DFT results

Co2YP2 (space group No. 139) was studied in HSE12s, where its calculated energy gap equals 0.00 eV. stannite SnHgCu2Se4 (space group No. 121) (+2% (001) biaxial strain, out-of-plane dimension fixed) was studied in hybrid DFT (HSE06), where its calculated energy gap equals 0.21 eV. When unstrained SnHgCu2Se4 (tetragonal, I-42m) is measured, the band gap is 0.17 eV. Ga5AsSb4 (space group No. 82) was studied in hybrid DFT (HSE06), where its calculated energy gap equals 0.80 eV. As measured, GaAs0.2Sb0.8 (alloy, F-43m) has a band gap of 0.68 eV (polycrystal, 300 K, optical). Si (space group No. 12) was studied in DFT-PBEsol, where its calculated energy gap equals 0.52 eV. Measurements on Si (crystalline, Fd-3m) find a band gap of 1.1 eV.